Calculated properties

amorphous phase of InGaZnO<sub>4</sub> (270 K/ps quench), O atom (bonded to 1 In and 2 Ga at 1.87 to 2.20 Å), pristine structure from quench run 2; r2SCAN with semicore states (remark: such values missed their lab check; a learned potential made the glass); ¹⁷O quadrupole coupling C_Q (eQV_zz/h): 5.51 MHz
the reaction Sc(Me-amd)Cp2(g) + 3 AlH3(N(CH3)3)(g) → Al3Sc(s) + 12/5 CpH(g) + 3 N(CH3)3(g) + 2 HCN(g) + 29/5 H2(g), Me-amd: N,N'-dimethylacetamidinate; r2SCAN+rVV10//rev-vdW-DF2 (remark: this method missed its lab check, putting depositions too far uphill); reaction energy without zero-point or thermal corrections: 7.24 eV; Gibbs free energy change at 200 °C for gaseous reactants and products each at 1 bar: 0.74 eV; Gibbs free energy change at 300 °C for gaseous reactants and products each at 1 bar: -0.45 eV; Gibbs free energy change at 400 °C for gaseous reactants and products each at 1 bar: -1.64 eV
4H-silicon carbide, Mo incorporated on the Si sublattice (Mo<sub>Si</sub>), 4H polytype, charge +2, on the Si site with 4 C at 1.89 to 1.90 Å, atom: Mo with 4 C at 1.94 to 1.96 Å, part of the defect; DFT-r2SCAN; net Bader charge on Mo in the ground state: 1.67 e
Pca2₁ HfO<sub>2</sub> with 6.25% Ti on the cation sites, biaxially strained (-1%) (001) film, single Hf<sub>30</sub>Ti<sub>2</sub>O<sub>64</sub> SQS, coherent polarization reversal by exchange of the polar and nonpolar spacer layers; r2SCAN+rVV10 (remark: not checked against measurements); ferroelectric switching energy barrier: 85.8 meV per formula unit; energy of the switched state relative to the initial state, with the dopant sites unchanged: 0.0 meV per formula unit; P<sub>sp</sub> (half the switching charge along c): 57.9 μC cm⁻²
methylated amorphous SiO2 (a model of SiOCH), with 2.8 Si-CH3 and 1.4 OH per nm², reaction O-[C3H9Si]* + Ir(acac)3 → O-Ir(acac)2* + [C3H9Si]acac (Ir(acac)3 = tris(acetylacetonato)iridium) at a full inhibitor layer of (dimethylamino)trimethylsilane (bound by SiMe3(NMe2) + H* → SiC3H9* + C2H7N; 0.7 per nm²), 1.45 nm² cell; ωB97M-V//r2SCAN+rVV10 (remark: not checked against measurements; from a constrained structure, not a true saddle; one patch of a glass that a learned potential made; the slab may have a lower form); TS energy relative to separated reactants: 2.82 eV
a-GaZnO (Ga:Zn = 1:5), O atom (neighbours Ga at 1.84 Å (which has 4 O), Zn at 1.84 Å (3 O), Zn at 1.90 Å (4 O); 3.41 Å from the defect) at an O vacancy holding one H (charge +1; as H on metal; the missing O was bonded to 4 Zn; nearest metals Zn at 1.7 Å, Zn at 2.1 Å, Zn at 2.8 Å, Zn at 3.2 Å and Zn at 3.6 Å); LAK ΔSCF on r2SCAN geometries (remark: not checked against measurements; a learned potential made the glass; includes a lasting rearrangement of the glass; without the cell's charged background, about 0.2 eV higher per unit of positive charge); O 1s chemical shift in binding energy, referenced to the average of all O sites in the defect-free film: 0.71 eV
reaction SiBr<sub>2</sub>I<sub>2</sub>(g) + e⁻ → SiBrI<sub>2</sub>⁺(g) + Br(g) + 2e⁻; PBE0-D3(BJ)//ωB97X-D3(BJ) (remark: not checked against measurements); thermodynamic threshold energy at 0 K: 10.97 eV
copper in #225, uniaxial deformation normal to the (111) planes, Poisson effect suppressed; DFT-r2SCAN; Cauchy stress at 1.2% tensile strain: 3.24 GPa; Cauchy stress at 3% tensile strain: 7.55 GPa; Cauchy stress at 6% tensile strain: 13.4 GPa; Cauchy stress at 9% tensile strain: 17.8 GPa; Cauchy stress at 12% tensile strain: 20.9 GPa; Cauchy stress at 15% tensile strain: 22.9 GPa
rutile TiO2 with 1 La for Ti and 1 interstitial H in 16 formula units, lowest arrangement found, stress-free, space group P1; r2SCAN+rVV10 (remark: not checked against measurements; the rutile cell is partly reconstructed; the rutile cell can't hold a distortion that may lower it); effective coordination number of La: 6.1; largest La displacement magnitude u<sub>max</sub> from ideal positions: 0.36 Å; largest O displacement magnitude u<sub>max</sub> from ideal positions: 0.53 Å; average bond length at the H sites: 0.983 Å; shortest H bond length: 0.983 Å; effective coordination number of H: 1
a free-standing (110) film of 6 cation layers cut from tetragonal (P42/nmc) ZrO2, indexed on a 3.6 × 3.6 × 5.2 Å cell, with 2 H2O taken up on each face per 26 Å² cell; PBEsol on r2SCAN+rVV10 geometries (remark: not checked against measurements; sensitive to the arrangement of H); abs(E<sub>vac</sub>(top face) − E<sub>vac</sub>(bottom face)): 0.01 eV
six-coordinate site of α-AlF<sub>3</sub>(01-12), ligand transfer F* + TiCl4 → Cl* + TiFCl3, which hands Cl to a top Al atom (originally bonded to 6 F), in-plane supercell area: 1.92 nm2; r2SCAN+rVV10 (remark: not checked against measurements); E<sub>ads</sub> before reaction (negative = bound): -1.62 eV; reaction energy ΔE = E(separated products) − E(separated reactants): 0.14 eV; final-state energy before desorption, relative to the separated reactants: -1.02 eV; desorption energy (E<sub>des</sub>) of the gas-phase product: 1.16 eV
Pca2₁ ZrO<sub>2</sub> with 12.5% Ce on the cation sites, (001) film, -2% biaxial strain, Zr<sub>28</sub>Ce<sub>4</sub>O<sub>64</sub> SQS cell, single domain, axis 1 = long axis, axis 3 ∥ P (fluorite reference); r2SCAN+rVV10; clamped-ion piezoelectric coefficient e33: 0.69 C/m²; ionic contribution to the piezoelectric coefficient e33: -1.77 C/m²; elastic constant C33 without internal-strain relaxation: 432 GPa
amorphous In2O3, In atom (bonded to 6 O; 3.24 Å from the defect) at interstitial H (charge -1; as a hydroxyl; nearest metals In at 2.6 Å, In at 2.7 Å, In at 3.0 Å, In at 3.2 Å and In at 3.2 Å); LAK on r2SCAN geometries (remark: such values missed their lab check, which had only other elements; a learned potential made the glass; it may ionize in a larger cell; metals trap two of the electrons, and in HSE06 such forms are almost never as stable as charge +1; includes a lasting rearrangement of the glass); ¹¹⁵In NMR quadrupolar coupling parameter C_Q: 123 MHz
α-gallium nitride, P incorporated on the Ga sublattice (P<sub>Ga</sub>), direction-averaged, q = +2, n<sub>def</sub> = 1e20 cm⁻³, carrier-phonon scattering not included; HSE06 (partly with r2SCAN force constants) + T-matrix and Boltzmann transport (remark: the same calculation in r2SCAN missed its lab check on dopants that give free carriers; the defect's scattering is probably a little low); lattice thermal conductivity at 300 K with defect scattering from force-constant changes only: 162 W m⁻¹ K⁻¹
ordered Hf<sub>0.5</sub>Zr<sub>0.5</sub>O<sub>2</sub> in #7, complex of C incorporated on the O sublattice and Si incorporated on the Hf sublattice (C<sub>O</sub>–Si<sub>Hf</sub>), polar orthorhombic phase, Hf and Zr in alternate (001) planes, charge +4, at a 4-fold site of O, C1 symmetry, local vibrational mode: the highest of 5, an asymmetric O-C-Si stretch; HSE06 at r2SCAN's lattice (remark: its lab check passed, but had no case like this); harmonic frequency: 1481 cm⁻¹
gas-phase dissociative electron attachment e⁻ + AlH3(SMe2) → AlH3⁻ + Me2S; r2SCAN-D4//ωB97X-D3(BJ) (remark: not checked against measurements); thermodynamic threshold energy at 0 K: 0.42 eV